Computed values

[r2SCAN+rVV10] free-standing (111) slab of monoclinic (P21/c) ZrO₂ with 3 cation layers, with 4 adsorbed H₂O per face in a 49 Å² surface unit cell (remark: this method missed its lab check): surface energy σ (mean of both faces, relative to the crystal and free H2O at 0 K) = -0.17 J m-2, integral adsorption energy per H₂O, starting from the uncovered film (negative for exothermic uptake) = -1.321 eV
[RPBE//r2SCAN+rVV10] fluorine-terminated m-HfO₂(-111) with a F surface density of 18.3 nm⁻², ligand transfer F* + SiHCl(CH3)2 → Cl* + SiHF(CH3)2, which hands Cl to a top Hf atom (originally bonded to 5 F and 3 O), 1.31 nm² surface cell (remark: not checked against measurements; the ligand ends on another atom; the starting site has a lower form; the surface is metastable, as it has a lower form): energy of reaction between the separated reactants and the separated products = 0.31 eV
[ωB97M-V//ωB97X-D3(BJ)] gaseous BCl3(PH3), name: trichloro(phosphine)boron (remark: DFT may falsely share the charge between the ion's pieces): cation ΔE_relax (neutral geometry → loosely bound fragments) = -0.98 eV
[scalar-relativistic MP2] pair of neutral O and Cr atoms in vacuum, b = 0 trajectory on the lowest electronic state found, as a function of relative translational energy (remark: not checked against measurements): closest-approach distance at 1 eV = 1.223 angstrom, closest-approach distance at 3 eV = 1.179 angstrom, closest-approach distance at 10 eV = 1.080 angstrom, closest-approach distance at 30 eV = 0.923 angstrom, closest-approach distance at 100 eV = 0.723 angstrom, closest-approach distance at 300 eV = 0.552 angstrom
[PBEsol + Boltzmann transport with a constant mean free path] Ca₂MgPd₂ (No. 71), r2SCAN-optimized geometry with lattice parameters a < b < c (remark: not checked against measurements): three-axis average of the transverse orbital MR at a field-mean free path product of 100 T nm = 1.4 %, three-axis average of the transverse orbital MR at a field-mean free path product of 1000 T nm = 33 %, ordinary (orbital) longitudinal magnetoresistance averaged over three axes at a field–mean-free-path product of 100 T nm = 0.76 %, ordinary (orbital) longitudinal magnetoresistance averaged over three axes at a field–mean-free-path product of 1000 T nm = 16 %
[r2SCAN+rVV10//rev-vdW-DF2] adsorption system SiOC(CH₃)(CHC(CH₃)(O)) on molybdenum (111) (remark: the same calculation in rev-vdW-DF2 missed its lab check): formation energy with CH₄(g), H₂O(g), SiH₄(g) and H₂(g) as reference species = 1.45 eV
[DD-PBE0 on HSE06 geometries] alpha-GaN, vacancy–hydrogen complex (V_N–Hᵢ), charge +1, spin 1/2, about Cs symmetry, nucleus: Ga with 3 N at 1.91 to 1.95 Å, with the most spin, mean of 2 alike (remark: this charge is never the stable one; the isotropic part lacks core polarization): gallium-69 contact hyperfine constant = 765 MHz, ⁶⁹Ga anisotropic hyperfine parameter b (A∥ = a + 2b) = 52.8 MHz
[r2SCAN + transition-state theory with a kT/h prefactor] regular O site near the interface between amorphous InGaZn₄O₇ and amorphous HfO₂ on top of it, 1.0 Å into the amorphous HfO2 from interface 1, total charge +1, reaction: O-H → H on another O, sought towards the channel's middle (remark: one path at one site in one model; not checked against measurements): base-10 logarithm of the reverse rate constant (s⁻¹) including zero-point energy at 125 °C = 10.0, base-10 logarithm of the reverse rate constant (s⁻¹) including zero-point energy at 400 °C = 11.4
[ωB97M-V/SMD//B3LYP-D4 with 12 explicit outer waters plus a DLPNO-CCSD(T) correction found without them] electrochemical reduction of [SbF₂(OH)₄]⁻(aq) to [SbF₂(OH)₂]⁻(aq) + 2 H₂O by 2 e⁻ and 2 H⁺ (remark: the method's mean absolute error on like measurements is 0.09 V): standard-state reduction potential referenced to SHE = 0.42 V
[r2SCAN ΔSCF on r2SCAN+rVV10 geometries] clean RuAl(110) surface, surface Ru atom (bonded to 6 Al and 4 Ru, and to O of the adsorbate; 0.1 Å above the adsorbate-free surface's top heavy atom) beside intact adsorbed MoOCl4, surface coverage 1.00 nm⁻² (remark: its lab check passed, but had no case like this; its calibration, in a metal, may not carry over; at best metastable, as a reacted form is lower): binding energy of the Ru 3d5/2 photoemission line (zero at the Fermi level, calibrated using one measured line) = 278.98 eV
[RPBE//r2SCAN+rVV10] InP(110) + 8.2 Cl/nm² (adsorbed on the bare surface), reaction HCl(g) → Cl(surface) + 1/2 H2(g), 1.47 nm² surface cell (remark: r2SCAN+rVV10 missed its lab check on metals; a rebuilt layer, which a real surface needn't reach): mean ΔE_rxn from zero up to this coverage = -0.43 eV
[B2GP-PLYP-D3(BJ)//ωB97X-D3(BJ)] the gas-phase dissociative electron attachment e⁻ + BH(AsH3) → B(AsH3) + H⁻ (remark: not checked against measurements; a ground state's spin is unsure; a species has a lower, rearranged form; the neutral has a lower form): minimum energy thermochemically required for the reaction at 0 K = 3.07 eV
[HSE06-D3//r2SCAN+rVV10] EtOH adsorbed on hydroxylated anatase TiO2(001), with 4.7 terminal OH per nm², not dissociated, surface concentration 0.78E14 cm-2 (remark: not checked against measurements; the real surface's reconstruction is left out): adsorption energy E_ads (negative = exothermic) = -0.84 eV
[r2SCAN+rVV10] acetic acid adsorbed on amorphous SiO2 with 2.1 OSiMe3 and 2.1 OH per nm², not dissociated, surface concentration 0.69E14 cm-2 (remark: not checked against measurements; one small patch, and a learned potential made the glass; the surface is metastable, as it has a lower form; at best metastable, as a reacted form is lower in r2SCAN+rVV10): adsorption energy E_ads (negative = exothermic) = -0.78 eV
[ωB97M-V//ωB97X-D3(BJ)] gas-phase dissociative ionization e⁻ + SH(OEt) → S(OEt)⁺ + H + 2 e⁻ (remark: not checked against measurements): minimum energy thermochemically required for the reaction at 0 K = 11.91 eV
[r2SCAN on r2SCAN+rVV10 geometries] low-k organosilicate glass (SiCOH) with a 2:3 CH3:Si ratio (Si₂₇C₁₈O₄₅H₅₄ supercell), reaction Si-CH3 + HBr → Si-Br + CH4 of one molecule with one Si-CH3 bond, one bond selected for low ETS, r = 1.83 Å, θ(Si–C–X) = 110°/110°/113°, nearest neighbors of attacked Si: 3 O and 1 C, of leaving C: 3 H and 1 Si (remark: barely checked against measurements; the glass is a bond-switching model; probably about 0.2 eV too low, to judge by coupled cluster on molecules): transition-state energy relative to the gas-phase molecule and pristine glass = 1.47 eV, barrier to reaction from the molecule's energetically most favourable state beside the bond = 1.56 eV